Computed values

Within GGA-PBEsol, BaTiN₂ (space group P4/nmm) is found to have a bulk modulus of 114 GPa. Within r²SCAN, HgScAu₂Si₂ (space group P-6m2) ((0001) plane strained biaxially by +3%) is found to have a density of states within about 0.2 eV of the Fermi level of 0.298 states/eV per atom, an energy relative to the unstrained cell of 18.04 meV/atom and a mean in-plane stress, positive in tension of 4.919 GPa. TiRh (space group Cmcm) was studied in r²SCAN+SOC, where its density of states within about 0.4 eV of the Fermi level equals 0.903 states/eV per atom. TaTi₂AlB (space group P4/mmm) was studied in GGA-PBEsol, where its elastic constant C33 equals 382.3 GPa, its elastic constant C44 equals 69.83 GPa, its Poisson's ratio (Hill average) equals 0.244, its longitudinal speed of sound in a polycrystal equals 6.479 km/s, its transverse speed of sound in a polycrystal equals 3.769 km/s and its elastic Debye temperature equals 501.0 K. Within HSE, cubic Heusler Mn₃Ga (remark: doubtful) is found to have a volume of 16.0 Å³/atom. Zn₃STe₂ (space group Cc) was studied in GGA-PBEsol, where its energy of formation equals -0.51 eV/atom. Within LAK, La₂NiRhGe₆ (space group Amm2) (remark: doubtful: it includes the strain energy of another functional's geometry) is found to have an energy of formation of -0.61 eV/atom. Within DFT-LDA, Ga₂Al₄PNAs₄ (space group Cm) (shear strain of +4.5% between the [001] and [010] directions) is found to have an energy relative to the unstrained cell of 6.618 meV/atom and a shear stress of 2.421 GPa.